Simulation summary

We ran r²SCAN on Hg2SiSe4 [I41/a] and found that its electron-phonon coupling λ with 0.1 holes per atom in r2SCAN is 0.92, its logarithmic mean energy of the phonons that couple with 0.1 holes per atom in r2SCAN is 4.7 meV, its superconducting temperature by anisotropic theory with 0.1 holes per atom in r2SCAN is 3.5 K and its superconducting temperature with 0.1 holes per atom in r2SCAN is 3.0 K.

We ran r2SCAN with the gap of HSE06, with independent particles on Cu2VTe2 [P-3m1, trigonal] and found that its film's extinction coefficient k at 193 nm is 1.75 and its film's refractive index n at 193 nm is 2.52.